Calculated properties

| crystal | system | theory | remark | F binding energy (positive if bound) relative to interstitial F 6.6 Å into In0.5Ga0.5As, Fermi level at the In0.5Ga0.5As VBM [eV] | dissociation energy to interstitial F 6.6 Å inside the In0.5Ga0.5As, Fermi level at the middle of the In0.5Ga0.5As band gap [eV] | binding energy (positive if bound) relative to interstitial F 6.6 Å into the In0.5Ga0.5As, Fermi level at the CBM of In0.5Ga0.5As [eV] |
|---|---|---|---|---|---|---|
| arsenic vacancy with an added fluorine atom near the interface of Al2O3 deposited on cation-terminated In0.5Ga0.5As(001) | 2.0 Å from interface 1 into the In0.5Ga0.5As, whose upper (001) face is cation-terminated and abuts Al2O3 | HSE06 hybrid DFT | one site in one model; includes a wider rearrangement of the stack; not checked against measurements | 1.76 | 1.55 | 1.55 |